Calculated properties

An In-for-Si substitution (In_Si) in 4H-silicon carbide (4H polytype, hexagonal (h) Si site, charge -1) was studied in PBEsol (remark: from a small supercell, whose images affect the defect strongly), where its indium–carbon distance for the 3 closest carbon neighbors equals 2.10 Å, its spring constant along the In–C axis for each of the 3 nearest C atoms equals 11.1 eV/Å², its interatomic distance r(In–C) to the 4th closest C atom equals 2.12 Å and its k_stretch(In–C) for the 4th nearest C equals 10.1 eV/Å².